DFT results

SiH3N(CH3)2 adsorbed on F-precovered (15.7 nm⁻²) Si-terminated TaSi2(10-12), 1.53 nm² cell
functional: rev-vdW-DF2
remark: the surface itself rearranges; the layer rearranges into a lower form than its reference; it may split as it lands; the layer has a lower arrangement that the search missed; the search may have missed a lower arrangement of the layer; may include a further rebuilding of the surface
shortest bond from adsorbate H to surface Si: 1.72 Å
C-N bond length within the adsorbate: 1.46 Å
N-Si bond length within the adsorbate: 1.69 Å
longest Si-H bond length within the adsorbate: 1.62 Å